Calculated properties

Mo3Cu (Pm-3n) by DFT (r2SCAN) => D(E) averaged from about 0.2 eV below to about 0.2 eV above EF 0.724 states/eV per atom